First-principles data

Crystal	Symmetry	Case	Theory	Remark	Result
Zn2HgS2Se	R3m, no. 160	arsenic on the sulfur site (As_S) (next to 4 Zn), 1 of 8 replaced	revM11	-	theoretical gap between filled and empty levels 0.000 eV
CuF3 (copper(III) fluoride)	R-3c, no. 167	cadmium on the copper site (Cd_Cu), 1 of 8 replaced	WC	-	theoretical gap between filled and empty levels 0.000 eV
CsK11Ga12H12	C2/m	middle pair	HSE06	doubtful	theoretical gap between filled and empty levels 0.075 eV
C (carbon)	R-3m, no. 166	substitutional silicon (Si_C) (site 1 of 2), 1 of 64 replaced	r2SCAN	doubtful	theoretical gap between filled and empty levels 0.051 eV
Mo4S7Te	P3m1, no. 156	neutral sulfur vacancy (V_S) (site 1 of 7), cell size N_atoms = 36	GFN1-xTB (tight binding)	doubtful: it relaxed to a cell whose proportions differ from the given one's by over 8%	theoretical gap between filled and empty levels 0.199 eV
BiGaZn	F-43m, no. 216	neutral zinc vacancy (V_Zn), cell size N_atoms = 24	r2SCAN	-	theoretical gap between filled and empty levels 0.000 eV
GeSi2	P63/mmc, no. 194	gallium on the silicon site (Ga_Si) (next to 4 Si), 1 of 24 replaced	rSCAN	-	theoretical gap between filled and empty levels 0.000 eV
IrZrScMg	F-43m, no. 216	-	WC	-	theoretical gap between filled and empty levels 0.000 eV
Hg8SeTe7	Pmm2, no. 25	aluminum on the mercury site (Al_Hg) (site 1 of 6), doped with 6.25% aluminum	PBEsol	-	theoretical gap between filled and empty levels 0.000 eV
VK2Cl3F	Immm, no. 71	bromine on the chlorine site (Br_Cl) (next to 1 V), 1 of 15 replaced	PBEsol	not the ground state	theoretical gap between filled and empty levels 0.040 eV
Al2TeSe	P3m1	Ge substituting for Al (site 2 of 4), 1 in 16	HSE06+D3(BJ)	-	theoretical gap between filled and empty levels 0.000 eV
Al3In4P3As4	Cm, no. 8	silicon on the aluminum site (Si_Al) (site 2 of 3), 1 of 9 replaced	LDA	-	theoretical gap between filled and empty levels 0.000 eV
Cd5S3Te2	Cm, no. 8	chlorine on the sulfur site (Cl_S) (site 3 of 3), 1 of 9 replaced	LDA	-	theoretical gap between filled and empty levels 0.000 eV
MnNaCs2H6	P-3m1, no. 164	-	HSE06	-	theoretical gap between filled and empty levels 2.463 eV; largest spin moment on one atom 1.776 μB
In3Ga3N5As	P3m1	P substituting for N (site 2 of 5), 1 in 20	PBEsol+D3	-	theoretical gap between filled and empty levels 0.000 eV
Cs2SCl4Br2	I4/mmm, no. 139	selenium on the bromine site (Se_Br), 1 of 8 replaced	N12	doubtful: the cell's symmetry or starting geometry may have kept it from a lower structure	theoretical gap between filled and empty levels 0.000 eV
Sn12Ti3S15P2Se13	Cm, no. 8	distant dopant pair	r2SCAN+D3(BJ)-ATM	doubtful: the moment doesn't fit the electron count, so bands are partly filled on this k-mesh	theoretical gap between filled and empty levels 0.000 eV
ZnLaSbS	R-3m, no. 166	-	LDA (VWN)	-	theoretical gap between filled and empty levels 0.000 eV
Al3InB2P6	P1, no. 1	neutral aluminum vacancy (V_Al) (site 2 of 3), cell size N_atoms = 24	vdW-DF2	-	theoretical gap between filled and empty levels 0.000 eV
GeTe	P4/m	Ga substituting for Ge (5-fold site), 1 in 16	HSE06	-	theoretical gap between filled and empty levels 0.000 eV
half-Heusler IrNbGe	F-43m, no. 216	neutral iridium-on-germanium antisite (Ir_Ge), cell size N_atoms = 48	rev-vdW-DF2	-	theoretical gap between filled and empty levels 0.000 eV
SnTiHfS6	R3, no. 146	scandium on the hafnium site (Sc_Hf), 1 of 4 replaced	LDA	-	theoretical gap between filled and empty levels 0.000 eV
pilsenite (Bi4Te3)	-	platinum on the bismuth site (Pt_Bi) (6-fold site), 1 of 16 replaced	r2SCAN	-	theoretical gap between filled and empty levels 0.000 eV
beta-Ge3N4	P63/m	Mn substituting for Ge, 1 in 18	LDA	-	theoretical gap between filled and empty levels 0.032 eV